According to r2SCAN + spin-orbit coupling, orthorhombic Lu3B5O12 (Pmna) has a r2SCAN gap with the coupling of 5.86 eV.

At the r2SCAN + spin-orbit coupling level, monoclinic TiK2Br4F2 (C2/m) shows a r2SCAN gap with the coupling of 1.53 eV.

According to r2SCAN + spin-orbit coupling, monoclinic rubidium strontium lead sulfide (Rb2SrPb2S4) (C2/m) has a r2SCAN gap with the coupling of 1.49 eV.

According to r2SCAN + spin-orbit coupling, AgCd2GaSe4 (I-42m) has a r2SCAN gap with the coupling of 0.86 eV. As measured, AgCd2GaSe4 (phase not stated) has a band gap of 1.74 eV (77 K, approximate value).

At the r2SCAN + spin-orbit coupling level, Sr2ZnF6 (P21/c) shows a r2SCAN gap with the coupling of 6.11 eV.

At the r2SCAN + spin-orbit coupling level, orthorhombic gallium tin sulfide (Ga2Sn2S5) (Pna2_1) shows a r2SCAN gap with the coupling of 1.92 eV. As measured, Ga2Sn2S5 (orthorhombic) has a band gap of 2.02 eV.

According to r2SCAN + spin-orbit coupling, C16H18ClN3O2 (P-1) has a r2SCAN gap with the coupling of 2.28 eV.

At the r2SCAN + spin-orbit coupling level, monoclinic Hf2ON2 (P2/c) shows a r2SCAN gap with the coupling of 2.45 eV.